First-principles data

Calculations on I at the Te position (ITe) in Y₄C₂Te [P2₁/m, #11] (substituted fraction x = 1/4) with HSE yield an energy of substitution of 1.29 eV.

Calculations on Ga at the As position (GaAs) in Sc₁₀Sb₃As₃ [P6̄2m, #189] (substituted fraction x = 1/6) with LDA (remark: doubtful: it includes the strain energy of another functional's geometry) yield an energy of substitution of 1.43 eV.

Calculations on Zr substituting for Ca in Ca2PtAu [Fm-3m] (1 in 16) with PET-OMat-S (machine-learned potential) yield an energy of substitution of 0.03 eV.

Calculations on Mn at the vanadium position (Mn_V) (site 1 of 2) in V₄GaSiN₂ [P6̄m2, #187] (substituted fraction x = 1/16) with SevenNet-l3i5 (machine-learned potential) yield an energy of substitution of 1.05 eV.

Calculations on Sb at the Si position (SbSi) (site 3 of 6) in PtSi₃P₂ [P1, #1] (substituted fraction x = 1/24) with GGA-PBEsol yield an energy of substitution of 1.73 eV.

With SOGGA, we obtain for W substituting for Hf in HfNbNiGe2 [C2/m] (1 in 6) (remark: doubtful: it includes the strain energy of another functional's geometry) an energy of substitution of 2.40 eV.

With GGA-PBEsol, we obtain for Si substituting for Ge (site 1 of 3) in La2Pd3AgGe4 [C222] (1 in 12) an energy of substitution of -0.17 eV.

With r²SCAN, we obtain for Fe at the Ge position (FeGe) in Cu2Sb-type MnAlGe (substituted fraction x = 1/8) (remark: doubtful) an energy of substitution of 1.21 eV.

Calculations on Ge at the Sn position (GeSn) (site 5 of 5) in Sn₅S₉Se [P3m1, #156] (substituted fraction x = 1/15) with PET-OMat-S+D3(BJ) (machine-learned potential) yield an energy of substitution of 0.78 eV.

Calculations on Pt substituting for Co in Co2CuAl2 [R-3m] (1 in 14) with r²SCAN yield an energy of substitution of -1.24 eV.

With SOGGA11, we obtain for Sc at the Ca position (ScCa) in CaAg₂In₂ [Fmmm, #69] (substituted fraction x = 1/6) (remark: doubtful: it includes the strain energy of another functional's geometry) an energy of substitution of 0.79 eV.

With LDA, we obtain for Os at the Ir position (OsIr) in skutterudite IrAs₃ (substituted fraction x = 1/8) (remark: doubtful: it includes the strain energy of another functional's geometry) an energy of substitution of 1.27 eV.

Calculations on Pb at the Si position (PbSi) in high-pressure clinoenstatite (MgSiO₃) (substituted fraction x = 1/8) with r²SCAN yield an energy of substitution of 7.63 eV.

With SCAN+rVV10, we obtain for vanadium at the W position (14-fold site) in Ta₃W₄Cr [P4/mmm, #123] (substituted fraction x = 1/16) (remark: doubtful: it includes the strain energy of another functional's geometry) an energy of substitution of -0.01 eV.

Calculations on Ni at the Mn position (NiMn) in MnB [I4₁/amd, #141] (substituted fraction x = 1/16) with GGA-PBEsol yield an energy of substitution of 0.66 eV.

Calculations on Sr at the La position (SrLa) (13-fold site) in Mg₃La₄Y [P4/mmm, #123] (substituted fraction x = 1/16) with HSE (remark: doubtful: it includes the strain energy of another functional's geometry) yield an energy of substitution of 0.53 eV.

With GGA-PBEsol, we obtain for Ag substituting for Cu in Pt7Cu [Fm-3m] (1 in 4) an energy of substitution of 0.47 eV.

With LDA, we obtain for Mn at the Ti position (MnTi) in Ti₃IrPdIn₃ [P6̄, #174] (substituted fraction x = 1/9) (remark: doubtful: it includes the strain energy of another functional's geometry) an energy of substitution of 1.80 eV.

With SCAN, we obtain for I at the Cl position (ICl) in Ag₂ClBr [I4̄2d, #122] (substituted fraction x = 1/8) (remark: doubtful: it includes the strain energy of another functional's geometry) an energy of substitution of 0.34 eV.

Calculations on Sc at the Y position (ScY) in SrY₂Sn₉ [P4/mmm, #123] (substituted fraction x = 1/4) with GAM (remark: doubtful: it includes the strain energy of another functional's geometry) yield an energy of substitution of 0.58 eV.

Calculations on Sc substituting for Ca in SrCaRh2Ge2 [P4mm] (1 in 4) with GGA-PBEsol yield an energy of substitution of -0.11 eV.

With HSE, we obtain for S substituting for P in Sr2PAt [R-3m] (1 in 7) (remark: doubtful: it includes the strain energy of another functional's geometry) an energy of substitution of -0.79 eV.

With GGA-PBEsol, we obtain for Ag at the Zn position (AgZn) (site 1 of 3) in ZnSe [R3m, #160] (substituted fraction x = 1/12) an energy of substitution of 1.86 eV.

With r²SCAN, we obtain for F at the B position (FB) (site 3 of 3) in hP12-WB₂ (substituted fraction x = 1/32) an energy of substitution of 1.54 eV.